At the r2SCAN+D3 level, amorphous Sb25Ge14S34.2Se26.8 (remark: a learned potential made the glass) shows a formation energy of -0.222 eV/atom.
At the DFT (r2SCAN) level, amorphous 71.8HfO2-10.5La2O3-17.7TiO2 (mol%) (remark: a learned potential made the glass) shows a static dielectric constant of 22.0.
According to r2SCAN with HSE06's shift, amorphous Al0.57Y0.33Hf0.1O0.791N0.506 (remark: a learned potential made the glass) has a calculated Tauc gap of 4.16 eV and a refractive index at 633 nm of 2.033.
At the DFT (r2SCAN) level, amorphous Al49Si31Y15Ca5 oxide (remark: a learned potential made the glass) shows a static dielectric constant of 8.65.
At the r2SCAN+rVV10 level, amorphous 23.5Al2O3-40.7HfO2-35.8BaO (mol%) (remark: a learned potential made the glass) shows a density of 5.877 g/cm³, a Young's modulus of 84.1 GPa, a mean coordination of the cations of 5.68, a mean bond length of 2.261 Å and a formation energy of -3.41 eV/atom.
According to r2SCAN with HSE06's shift, amorphous 60SiO2-40MgO (mol%) (remark: a learned potential made the glass) has a calculated Tauc gap of 6.09 eV and a refractive index at 633 nm of 1.565.
According to r2SCAN+rVV10, amorphous Si0.52Al0.34B0.14O0.79N0.647 (remark: a learned potential made the glass) has a density of 2.758 g/cm³, a Young's modulus of 144 GPa, a mean coordination of the cations of 3.91, a mean bond length of 1.716 Å and a formation energy of -2.04 eV/atom.
At the r2SCAN+rVV10 level, amorphous 71.8ZrO2-28.2La2O3 (mol%) (remark: a learned potential made the glass) shows a density of 5.910 g/cm³, a Young's modulus of 105 GPa, a mean coordination of the cations of 6.72, a mean bond length of 2.303 Å and a formation energy of -3.74 eV/atom.
At the DFT (r2SCAN) level, amorphous Si0.58Al0.42O0.632N0.772 (remark: a learned potential made the glass) shows a static dielectric constant of 8.04.
At the r2SCAN with HSE06's shift level, amorphous 95.8HfO2-4.2Y2O3 (mol%) (remark: a learned potential made the glass) shows a calculated Tauc gap of 5.51 eV and a refractive index at 633 nm of 2.101.
At the r2SCAN with HSE06's shift level, amorphous 75HfO2-25ZnO (mol%) (remark: a learned potential made the glass) shows a calculated Tauc gap of 5.32 eV and a refractive index at 633 nm of 2.069.
According to r2SCAN+rVV10, amorphous Hf62Y20Mg18 oxynitride with 30% N (remark: a learned potential made the glass) has a density of 7.978 g/cm³, a Young's modulus of 154 GPa, a mean coordination of the cations of 5.80, a mean bond length of 2.157 Å and a formation energy of -3.01 eV/atom.